We ran GGA-PBEsol on Mo incorporated on the Nb sublattice in NbIr (space group P4/mmm) (1 in every 16 substituted) and found that its ΔE<sub>sub</sub> is 0.25 eV.
We ran PET-MAD-S 1.6 (machine-learned potential) on S incorporated on the C sublattice (site 3 of 3) in Ti<sub>8</sub>C<sub>5</sub> (space group R-3m) (1 in every 10 substituted) and found that its ΔE<sub>sub</sub> is 0.10 eV.
We ran PET-MAD-S 1.6 (machine-learned potential) on As incorporated on the Nb sublattice in A15 Nb<sub>3</sub>Au (1 in every 24 substituted) and found that its ΔE<sub>sub</sub> is -0.52 eV.
When Bi incorporated on the Sn sublattice (site 3 of 3) in Sr<sub>2</sub>MgPt<sub>2</sub>Sn<sub>3</sub> (space group Cm) (1 in every 12 substituted) is calculated with SevenNet-0 (machine-learned potential), the ΔE<sub>sub</sub> is 0.29 eV.
We ran r2SCAN meta-GGA on Cu incorporated on the Ni sublattice in LiNbO3-type nickel titanate (1 in every 8 substituted) (remark: not the ground state; doubtful) and found that its ΔE<sub>sub</sub> is 1.49 eV.
When Cl incorporated on the O sublattice (site 3 of 4) in Mg<sub>3</sub>Zn<sub>4</sub>O<sub>7</sub> (space group C2) (1 in every 14 substituted) is calculated with HSE06 hybrid DFT (remark: doubtful: it includes the strain energy of another functional's geometry), the ΔE<sub>sub</sub> is 3.37 eV.
We ran GGA-PBEsol on Ge incorporated on the P sublattice (next to 4 Ga) in ordered In<sub>0.25</sub>Ga<sub>0.75</sub>P (space group Amm2) (1 in every 16 substituted) and found that its ΔE<sub>sub</sub> is 1.29 eV.
When Y incorporated on the Te sublattice (site 3 of 3) in α-arsenic telluride (space group C2/m) (1 in every 18 substituted) is calculated with DFT-LDA (remark: doubtful: it includes the strain energy of another functional's geometry), the ΔE<sub>sub</sub> is -1.60 eV.
When La incorporated on the Y sublattice (next to 6 Se) in ordered YSe<sub>0.75</sub>S<sub>0.25</sub> (space group Pm-3m) (1 in every 16 substituted) is calculated with GGA-PBEsol, the ΔE<sub>sub</sub> is -0.11 eV.
When Ir incorporated on the Zn sublattice in cubic spinel zinc gallate (1 in every 4 substituted) is calculated with HSE06 hybrid DFT (remark: doubtful: it includes the strain energy of another functional's geometry), the ΔE<sub>sub</sub> is 5.62 eV.
We ran PET-OMAD-S (machine-learned potential) on Zr incorporated on the Nb sublattice in SrNbIr<sub>2</sub>Al (space group I-4m2) (1 in every 5 substituted) and found that its ΔE<sub>sub</sub> is -0.74 eV.
When Si incorporated on the As sublattice (site 1 of 3) in Pb<sub>2</sub>As<sub>3</sub>O<sub>6</sub>Br (space group P2<sub>1</sub>/m) (1 in every 12 substituted) is calculated with BEEF-vdW (remark: doubtful: it includes the strain energy of another functional's geometry), the ΔE<sub>sub</sub> is -1.16 eV.